Computed values

r2SCAN+rVV10 run on L12 Rh3Ta, Fe replacing Ta, 1 in 8 finished: energy of substitution = 2.4 eV
DFT (r2SCAN) run on Bi3SbSc4(110) slab in P2/c, #13, 10.6 Å film finished: DOS near EF (about ±0.2 eV) = 0.109 states/eV per atom
DFT (r2SCAN) run on CoGaMnPt(110) slab in F-43m, #216, 6.3 Å film finished: magnetic moment = 1.4 μB per atom
hybrid DFT (HSE06) run on NaBa2O6I in Fm-3m, (110) surface, 8.8 Å film finished: average nearest-neighbour interatomic distance = 2.085 angstrom, height difference between the highest and lowest nuclei in the film = 8.280 angstrom, shortest interatomic distance = 1.829 angstrom
vdW-DF-C09 run on Al8CoCu2(001) slab in C2/m, #12, 14.9 Å film finished: DOS near EF (about ±0.2 eV) = 0.347 states/eV per atom
hybrid DFT (HSE06) run on Be3HgTe6Zn2 in Cm, #8 finished: cell parameter a = 7.248 angstrom, lattice parameter b = 4.194 angstrom, cell parameter along the c axis = 20.95 angstrom, mass density = 5.861 g/cc, average nearest-neighbour interatomic distance = 2.526 angstrom, mean Zn–neighbor distance (4 nearest neighbors) = 2.623 angstrom
DFT (r2SCAN) run on Ca2RaSb2 in P-3m1, #164, Te replacing Sb, 1 in 12 finished: energy of substitution = -0.3 eV
DFT (r2SCAN) run on Al2CuIr in Cmme, #67, Ga replacing Al (14-fold site), 1 in 24 finished: cell parameter a = 5.077 angstrom, lattice parameter b = 8.055 angstrom, cell parameter along the c axis = 5.204 angstrom, ⟨dNN⟩ (dopant site, 14-fold coordination) = 2.766 angstrom, change in average atomic volume = 0.095 %
DFT (LDA) run on B2CY(100) slab in Pbam, #55, 13.4 Å film finished: DOS near EF (about ±0.2 eV) = 0.198 states/eV per atom
DFT (r2SCAN) run on CdMgP4Si2 in I-4, #82, Sb replacing Cd, 1 in 4 (remark: doubtful) finished: energy of substitution = 2.8 eV
B3PW91 run on F5KMnRb in Pmmm, #47 finished: calculated bandgap energy = 3.1 eV
DFT (r2SCAN) run on Ta4NbMo3 in Pmmm, neutral Mo-on-Ta antisite (next to 4 Mo and 4 Nb), 32-atom cell finished: DOS near EF (about ±0.4 eV) = 0.866 states/eV per atom
DFT (PBEsol) run on Hf3N4Ti in Cmmm, #65, Zr replacing Hf (site 2 of 2), 8.33% Zr finished: DOS near EF (about ±0.4 eV) = 0.376 states/eV per atom
DFT (r2SCAN) run on PdRh2Se4 in Fd-3m finished: cell parameter a = 10.40 angstrom
MACE-MPA-0 (machine-learned potential) run on LiNb3O12Sr4 in Im-3m, #229 finished: bulk elastic modulus = 118 GPa
SOGGA run on Sc8Ta in I4/mmm, (001) surface, 9.0 Å film finished: DOS near EF (about ±0.2 eV) = 1.649 states/eV per atom
hybrid DFT (HSE06) run on Au2BrI, Cl substituting for I in a sheet, 1 in 9 (remark: doubtful) finished: conduction band minimum below the vacuum level = 2.6 eV
HISS run on ClHK2O(010) slab in P21/m, #11, 8.3 Å film finished: calculated bandgap energy = 5.7 eV
DFT (PBEsol) run on La2Ni2In in P4/mbm, (100) surface, 11.3 Å film finished: work function Φ = 2.7 eV
r2SCAN+D3(BJ) run on ScSe4Te in C2/m, #12 finished: DOS near EF (about ±0.2 eV) = 0.472 states/eV per atom
DFT (r2SCAN) run on Br4OsY4 in C2/c, #15, Re replacing Os, 1 in 4 finished: cell parameter a = 12.65 angstrom, lattice parameter b = 12.50 angstrom, cell parameter along the c axis = 6.602 angstrom, ⟨dNN⟩ (dopant site, 10-fold coordination) = 2.987 angstrom, change in average atomic volume = 0.232 %
r2SCAN+rVV10 run on AlCr3Nb2 in R-3m, #166, neutral Al on the Nb site, 24-atom cell finished: DOS near EF (about ±0.4 eV) = 0.707 states/eV per atom
rMS-RPBEl run on PdSb4Si2Ti8 in C2, #5, neutral Ar interstitial, 30-atom cell, from the pure elements (remark: doubtful: it includes the strain energy of another functional's geometry) finished: formation energy E_f = 5.9 eV
PET-MAD-S 1.6+D3(BJ) (machine-learned potential) run on AuI2Rb3 in I4/mmm, #139 finished: formation energy from the elements = -1.3 eV/atom
DFT (r2SCAN) run on SrPtAu11 in P-1, neutral Au vacancy (site 2 of 7), 26-atom cell finished: DOS near EF (about ±0.4 eV) = 0.312 states/eV per atom
MS2 run on CaSeO4 in I41/a finished: calculated largest gap near EF = 4.141 eV, calculated electronic gap between occupied and empty levels = 4.141 eV
LDA (VWN) run on CNb10Si6 in P-31m, #162 finished: DOS near EF (about ±0.4 eV) = 0.483 states/eV per atom
DFT (PBEsol) run on As2Ga5PSb2 in I-4m2, #119 finished: elastic stiffness constant C44 = 46.96 GPa, Voigt-Reuss-Hill Poisson ratio ν_VRH = 0.249, Vickers hardness HV from an empirical formula = 5.722 GPa, polycrystalline P-wave velocity = 4.638 km/s, aggregate shear-wave velocity VS = 2.681 km/s, Debye temperature derived from elastic moduli = 305.7 K
DFT (r2SCAN) run on CoNbSi in Pnma, #62 finished: calculated bandgap energy = 0.0 eV
MACE-MPA-0 (machine-learned potential) run on YbRu2Si2 in I4/mmm, neutral Si vacancy, 25-atom cell, from the pure elements finished: formation energy E_f = 4.1 eV
DFT (r2SCAN) run on GeSi5Ta2Ti in C2, #5 finished: formation energy from the elements = -0.4 eV/atom
mBEEF run on AlB3N4 in P-43m, #215, Ga replacing B, 1 in 12 finished: energy of substitution = 1.7 eV